{"formula": "amorphous HfO2 between Pt(111) electrodes", "case": "O atom (bonded to 3 Hf at 2.08 to 2.53 Å and 1 Pt at 2.12 Å; 2.2 Å into the amorphous HfO2 from the electrode's outer plane) in a stack", "xc": "PBEsol ΔSCF on r2SCAN geometries", "remark": "atoms' shifts narrowly missed their lab check; one small model of the interface; the stack has a lower, rebuilt form; the shift's zero is unsure by a few tenths of an eV", "ΔBE(O 1s) vs. the mean in amorphous HfO2 at 3–5.5 Å from the metal [eV]": -0.20, "initial-state contribution to the O 1s core-level shift relative to the mean line in the amorphous HfO2 at 3 to 5.5 Å from the metal [eV]": 0.62, "final-state term of ΔEB(O 1s) relative to the mean line 3–5.5 Å from the metal in a-HfO2 [eV]": -0.82}
{"formula": "beta-Si3N4", "sg": "P63/m", "case": "Pt on Si's site, charge -1, spin 1/2, about C1 symmetry, nucleus: N with 2 Si at 1.66 to 1.67 Å and 1 Pt at 1.97 Å, 1.97 Å from the atom with the most spin", "xc": "HSE06", "¹⁴N A-tensor eigenvalue of smallest magnitude [MHz]": 0.87, "nitrogen-14 hyperfine interaction tensor eigenvalue with the middle absolute value [MHz]": 1.15, "A(¹⁴N) principal value (largest in magnitude) [MHz]": 9.97, "core-polarization contribution to the ¹⁴N isotropic hyperfine coupling constant [MHz]": -2.44}